tetragonal Hf4Ru3Zn (P4/mmm), at p = 8 GPa by AM05 => density of electronic states g(E) within roughly 0.2 eV on either side of the Fermi level 0.260 states/eV per atom
Ti5Co4Ag (P4/mmm) by DFT (r2SCAN) => density of electronic states g(E) within roughly 0.2 eV on either side of the Fermi level 0.623 states/eV per atom, DOS spin polarization near EF 55.00 %, maximum spin magnetic moment on a single atom 1.240 μB
orthorhombic Mn3B4 (Immm), at p = 8 GPa by DFT (r2SCAN) => density of electronic states g(E) within roughly 0.2 eV on either side of the Fermi level 0.295 states/eV per atom, DOS spin polarization near EF -1.30 %, maximum spin magnetic moment on a single atom 2.455 μB; vs experiment: Mn3B4 (Immm) at ambient pressure: ordered moment 0.44 μB (powder, for Mn, Mn at 4(g) site, neutron diffraction)
CoNiP (P4/nmm), +1.5% biaxial strain in the (100) plane by DFT (LDA) (remark: doubtful: the average over energy may be far from the value at the Fermi level itself, and can even change the other way) => density of electronic states g(E) within roughly 0.2 eV on either side of the Fermi level 0.224 states/eV per atom
orthorhombic ordered Mg0.5Zn0.5CuO2 (Pmm2) by rev-vdW-DF2 => density of electronic states g(E) within roughly 0.2 eV on either side of the Fermi level 0.335 states/eV per atom, DOS spin polarization near EF -9.15 %, maximum spin magnetic moment on a single atom 0.307 μB
tetragonal Sr4CaZn (P4/mmm), -2.4% (001) biaxial strain by AM05 => density of electronic states g(E) within roughly 0.2 eV on either side of the Fermi level 0.867 states/eV per atom
Co5Al (P4/mmm), on the lattice of Pt5Al by DFT (r2SCAN) => density of electronic states g(E) within roughly 0.2 eV on either side of the Fermi level 0.777 states/eV per atom, DOS spin polarization near EF -55.52 %, maximum spin magnetic moment on a single atom 2.067 μB
monoclinic AuAg2Te2 (C2/m) by DFT (LDA) => density of electronic states g(E) within roughly 0.2 eV on either side of the Fermi level 0.280 states/eV per atom
cubic PdAgZnCd (F-43m) by r²SCAN+SOC => density of electronic states g(E) within roughly 0.2 eV on either side of the Fermi level 0.297 states/eV per atom, ⟨vF⟩ 12.41 10⁵ m/s
α-MoB2 (P6/mmm) by v2-sregTM => density of electronic states g(E) within roughly 0.2 eV on either side of the Fermi level 0.497 states/eV per atom, ⟨vF⟩ 6.433 10⁵ m/s
tetragonal BaMg2LaMn (P4/mmm) by DFT (LDA) => density of electronic states g(E) within roughly 0.2 eV on either side of the Fermi level 1.145 states/eV per atom, DOS spin polarization near EF -26.02 %, maximum spin magnetic moment on a single atom 1.137 μB
C15 NbCo2, uniaxial strain ε = -3.6% along [111] by MS2 (remark: doubtful: the average over energy may be far from the value at the Fermi level itself, and can even change the other way) => density of electronic states g(E) within roughly 0.2 eV on either side of the Fermi level 1.388 states/eV per atom
trigonal NiAuAl4 (P3m1) by hybrid DFT (HSE06) (remark: doubtful) => density of electronic states g(E) within roughly 0.2 eV on either side of the Fermi level 0.209 states/eV per atom
cubic Pd6Mg2B (Fm-3m) by mBEEF => density of electronic states g(E) within roughly 0.2 eV on either side of the Fermi level 0.340 states/eV per atom
TaCu3 (Fm-3m) by DFT (PBEsol) => density of electronic states g(E) within roughly 0.2 eV on either side of the Fermi level 0.366 states/eV per atom, ⟨vF⟩ 4.618 10⁵ m/s
monoclinic Ag4Bi (C2/m), keeping the Ag4Sn lattice by optB86b-vdW => density of electronic states g(E) within roughly 0.2 eV on either side of the Fermi level 0.256 states/eV per atom